[HSE12s] Sc2Cu2Zn3 (C2/m, no. 12): electronic DOS in a window of about ±0.2 eV centered on the Fermi energy = 0.446 states/eV per atom
[HSE06 hybrid DFT] CaSc4Ga5 (P4/mmm, no. 123), (110) face, 4.8 Å film: electronic DOS in a window of about ±0.2 eV centered on the Fermi energy = 0.413 states/eV per atom
[r²SCAN+D3(BJ)] Ti2Nb2CN3 (P4/mmm, no. 123), (110) face, 4.3 Å film: electronic DOS in a window of about ±0.2 eV centered on the Fermi energy = 0.603 states/eV per atom
[HSE06 hybrid DFT] ScNiSn (P-62m, no. 189), (10-10) face, 18.5 Å film: electronic DOS in a window of about ±0.2 eV centered on the Fermi energy = 0.395 states/eV per atom
[HSE06+D3(BJ)] Ta2BSe2 (R-3m): electronic DOS in a window of about ±0.2 eV centered on the Fermi energy = 0.253 states/eV per atom
[WC] WC-type HfS, (11-20) face, 10.1 Å film: electronic DOS in a window of about ±0.2 eV centered on the Fermi energy = 0.776 states/eV per atom
[DFT (PBEsol)] ZrNiGe (P4/nmm, no. 129): electronic DOS in a window of about ±0.2 eV centered on the Fermi energy = 0.519 states/eV per atom, modulus of rigidity (Hill average) = 84.31 GPa, Young's modulus (Voigt–Reuss–Hill average) = 215.0 GPa, elastic constant C11 = 248.1 GPa, elastic constant C12 = 97.86 GPa, elastic constant C13 = 114.4 GPa
[r²SCAN+rVV10] La3FeGa3Ge2 (P-62m, no. 189), (10-10) face, 18.5 Å film: electronic DOS in a window of about ±0.2 eV centered on the Fermi energy = 0.325 states/eV per atom
[r2SCAN meta-GGA] Ba2LaAg6 (P6/mmm, no. 191), (10-10) face, 21.6 Å film (remark: doubtful): electronic DOS in a window of about ±0.2 eV centered on the Fermi energy = 0.564 states/eV per atom
[MS-B86bl] CaScTaIr2 (I-4m2, no. 119), (100) face, 6.5 Å film: electronic DOS in a window of about ±0.2 eV centered on the Fermi energy = 0.974 states/eV per atom
[HSE12s] Ti3V2N4 (C2/m, no. 12), (001) face, 12.4 Å film: electronic DOS in a window of about ±0.2 eV centered on the Fermi energy = 0.299 states/eV per atom
[HSE06 hybrid DFT] TiTa (P4/nmm, no. 129), (100) face, 4.9 Å film: electronic DOS in a window of about ±0.2 eV centered on the Fermi energy = 0.910 states/eV per atom
[r²SCAN+SOC] Ta3AsP2 (P-6m2, no. 187), (11-20) face, 5.0 Å film: electronic DOS in a window of about ±0.2 eV centered on the Fermi energy = 0.700 states/eV per atom
[DFT (PBEsol)] Nb2Te3 (P21/m), (010) surface, 7.2 Å film: electronic DOS in a window of about ±0.2 eV centered on the Fermi energy = 0.519 states/eV per atom
[optPBE-vdW] TaMn (Pm-3m), (110) surface, 8.6 Å film: electronic DOS in a window of about ±0.2 eV centered on the Fermi energy = 0.817 states/eV per atom, spin polarisation near the Fermi level = -24.66 %, largest single-site spin moment (m_max) = 1.491 Bohr magnetons
[rev-vdW-DF2] InSn (Pmmn, no. 59): electronic DOS in a window of about ±0.2 eV centered on the Fermi energy = 0.478 states/eV per atom, mean Fermi speed = 10.59 10⁵ m/s
[DFT (PBEsol)] Fe2Al (I41/amd), (001) surface, 5.6 Å film: electronic DOS in a window of about ±0.2 eV centered on the Fermi energy = 0.777 states/eV per atom, spin polarisation near the Fermi level = -31.93 %, largest single-site spin moment (m_max) = 2.327 Bohr magnetons
[WC] IrCu2 (P-3m1, no. 164), (0001) face, 12.6 Å film: electronic DOS in a window of about ±0.2 eV centered on the Fermi energy = 0.739 states/eV per atom
[HSE06 hybrid DFT] HfTi4N4 (I4/m, no. 87), (001) face, 6.3 Å film: electronic DOS in a window of about ±0.2 eV centered on the Fermi energy = 0.247 states/eV per atom
[r2SCAN meta-GGA] Ti3Ru4Zn (R-3m), (11-20) surface, 4.3 Å film: electronic DOS in a window of about ±0.2 eV centered on the Fermi energy = 1.040 states/eV per atom
[HSE06 hybrid DFT] MoCo2, slab cut parallel to the (001) plane, about 8 Å thick ({0001} on the underlying hexagonal axes), with Ru for the outermost Co: electronic DOS in a window of about ±0.2 eV centered on the Fermi energy = 0.596 states/eV per atom
[r2SCAN meta-GGA] Zr2TaSe6 (C2/m, no. 12): electronic DOS in a window of about ±0.2 eV centered on the Fermi energy = 0.326 states/eV per atom
[DFT (PBEsol)] Hf3RhPd2Al3 (P-62m), (10-10) surface, 6.2 Å film: electronic DOS in a window of about ±0.2 eV centered on the Fermi energy = 1.089 states/eV per atom
[HISS] Zr2RuZn (P4/mmm), (110) surface, 6.9 Å film: electronic DOS in a window of about ±0.2 eV centered on the Fermi energy = 0.525 states/eV per atom
[r2SCAN meta-GGA] Ca2Mg3La (P4/mmm, no. 123), (101) face, 11.1 Å film: electronic DOS in a window of about ±0.2 eV centered on the Fermi energy = 1.024 states/eV per atom
[HSE12] CoCr2Te4 (C2/m, no. 12): electronic DOS in a window of about ±0.2 eV centered on the Fermi energy = 0.211 states/eV per atom, spin polarisation near the Fermi level = 31.48 %, largest single-site spin moment (m_max) = 3.510 Bohr magnetons
[HSE12] Ti2NiAl3, slab cut parallel to the (10-10) plane, about 9 Å thick (on the ordered crystal's own axes), with Cu for the outermost Al: electronic DOS in a window of about ±0.2 eV centered on the Fermi energy = 0.260 states/eV per atom, spin polarisation near the Fermi level = 14.45 %, largest single-site spin moment (m_max) = 1.436 Bohr magnetons
[BEEF-vdW] Zr2Se (P63/mmc): electronic DOS in a window of about ±0.2 eV centered on the Fermi energy = 0.554 states/eV per atom
[r2SCAN meta-GGA] Ni2InSn2 (Pmmn, no. 59), (100) face, 6.6 Å film: electronic DOS in a window of about ±0.2 eV centered on the Fermi energy = 0.483 states/eV per atom
[HSE12s] TaIrSi (Pnma, no. 62), (001) face, 3.6 Å film: electronic DOS in a window of about ±0.2 eV centered on the Fermi energy = 0.793 states/eV per atom
[HISS] FePt4 (I4/m, no. 87), (110) face, 13.0 Å film (remark: doubtful: the cells may be in different spin or electronic states, so their differences needn't come from the stated change): electronic DOS in a window of about ±0.2 eV centered on the Fermi energy = 0.355 states/eV per atom, spin polarisation near the Fermi level = -27.31 %, largest single-site spin moment (m_max) = 3.833 Bohr magnetons
[r2SCAN meta-GGA] TiRuRhIn (F-43m, no. 216), (110) face, 8.8 Å film: electronic DOS in a window of about ±0.2 eV centered on the Fermi energy = 0.533 states/eV per atom